Compound & Symmetry & Method & Remark & net magnetization [μB/atom] \\
\hline
KLuF4 & I41/a & DFT-PBE & - & 0.00 \\
BiTe2O5Cl & P4/mmm & r2SCAN+rVV10 & - & 0.00 \\
Ag3TeI & R3 & DFT-r2SCAN & - & 0.00 \\
Na$_{2}$PbBr$_{4}$ & Fd-3m & r2SCAN+rVV10 & - & 0.00 \\
Li$_{3}$Pt$_{2}$Cu$_{3}$Au$_{4}$ & P4/mmm & DFT-r2SCAN & - & 0.00 \\
MnCo$_{4}$B$_{2}$P & I4/mcm & DFT-r2SCAN & the magnetic order is undecided & 0.83 \\
CsFeHgAs & P4/nmm & DFT-r2SCAN & - & 0.00 \\
KLaCd$_{2}$S$_{4}$ & R-3m & r2SCAN+rVV10 & - & 0.00 \\
TbBS$_{3}$ & P6$_{3}$/m & DFT-r2SCAN & 4f moments left out & 0.00 \\
K2MoCl6 & Fm-3m & r2SCAN+U & - & 0.00 \\
CeIr$_{3}$Si$_{2}$ & Imma & DFT-PBE & - & 0.00 \\
MnRhAs & P-62m & DFT-r2SCAN & - & 0.00 \\